Task: estimate the RPBE//rev-vdW-DF2 result for MoHO2Br/Mo(110) (remark: the same calculation in rev-vdW-DF2 missed its lab check; some starts fell apart, so it may be short-lived).
Answer: formation energy relative to Mo(s), HBr(g), H2O(g) and H2(g) -2.96 eV

Task: estimate the RPBE//rev-vdW-DF2 result for CH3C(CH2)CH2/Ru(0001) (remark: the same calculation in rev-vdW-DF2 missed its lab check).
Answer: energy of formation from CH4(g) and H2(g) 3.75 eV

Task: estimate the rev-vdW-DF2 result for CH3NC(CH3)(O)NCH3/Rh(111) (remark: this method missed its lab check).
Answer: ΔE_f [CH4(g)/NH3(g)/H2O(g)/H2(g) reference] 4.16 eV

Task: estimate the HISS result for interstitial O in amorphous InGaZnO4 (cooled at 270 K/ps) (at a site where it rests at charge 0 as a peroxide ion, with O bonded to Ga at 1.84 Å, Zn at 2.01 Å, and O bonded to In at 2.13 Å, Fermi level at the conduction band minimum, against ½O2) (remark: a learned potential made the glass; not checked against measurements, and a related check on crystals missed; a single hole may be bound too weakly; one site in one model; a lower form of another sort isn't counted).
Answer: energy of formation for charge state -1 -0.19 eV